Computed values

## SnSTe in P6₃mc, [11̄00] axis strained uniaxially by +1%
r²SCAN+D3(BJ) results
atomic volume: 27.2 A^3/atom